| Compound | Space group | Theory | Result |
|---|---|---|---|
| ordered NiPt2Ge0.5Si2.5 | Pm | PBE | mean nearest-neighbour (NN) distance of nickel for a coordination number of 6 2.479 Å; mean nearest-neighbour (NN) distance of platinum for a coordination number of 6 2.531 Å |
| Ti5Ni3Si8 | Pm | PBEsol | mean nearest-neighbour (NN) distance of nickel for a coordination number of 6 2.368 Å |